gas-phase formation of Ta(CH3)3ClI and HCl from Ta(CH3)3Cl2 and HI by protonolysis | PW6B95-D3(BJ)//ωB97X-D3(BJ) (remark: the same calculation in ωB97M-V missed its lab check on transition metals' reaction enthalpies) | H(products) − H(reactants) at 298 K 21.5 kJ mol⁻¹
hydroxylated α-cristobalite SiO2(101) (single silanols, 4.9 OH/nm²), band of the bend of OH bonded to Hf and Si (mixed with the Hf-O stretch of OH bonded to Hf; the lower in wavenumber of 2 such; one mode per cell) at the reacting site after the step O-Hf(C5H5)(OH)2* + H2O → O-Hf(OH)3* + CpH (earlier: HfCp(NMe2)3 binds at O-H and loses NMe2 as HNMe2, then H2O replaces the grafted group's NMe2 with OH, releasing HNMe2 (twice)), 1.6 nm² supercell | r2SCAN+rVV10 (remark: such values missed their lab check in r2SCAN+rVV10; the product may have lower forms; less sure, as it couples to atoms that were held) | harm. freq. 603 cm^-1 | harmonic vibrational frequency upon H-to-D isotopic substitution 453 cm^-1